DFT results

cubic Y2O3 in Ia-3, Ca on Y's site next to N on O's site, charge +3, C1 symmetry, local vibrational mode: the 3rd highest of 3, mostly of atoms other than the defect's N / PBEsol at r2SCAN's lattice (remark: its lab check passed, but had no case like this) / harmonic vibrational wavenumber: 676 cm⁻¹
α-cristobalite SiO2(101) with 4.9 single silanols per nm², loss peak (mostly the O-H stretch of weakly hydrogen-bonded OH bonded to Si; the lower in wavenumber of 2 such) in the infrared difference spectrum (after less before, reacting groups only, field normal to the surface, 20 cm-1 line width) of the step O-H* + SiPh(OMe)3 → O-SiPh(OMe)2* + MeOH, 1.6 nm² cell / r2SCAN+rVV10 (remark: such values missed their lab check in r2SCAN+rVV10; the product may have lower forms) / ω_harm: 3697 cm⁻¹